| formula | space group | theory | lowest zone-centre optic mode frequency (negative when imaginary) [cm-1] |
|---|---|---|---|
| Fe5Ni | Cmmm, no. 65 | PET-OMat-S (machine-learned potential) | 115.0 |